We ran r2SCAN on Gd2S3-type scandium sesquioxide and found that its static dielectric constant ε0 is 30.3. When Sc2O3 (bixbyite, Ia-3) is measured, the static permittivity is 14.
We ran PBEsol on MgIn2SnO6 (space group No. 146) (-0.5% uniaxial strain parallel to [1-100]) and found that its static dielectric constant ε0 is 12.0.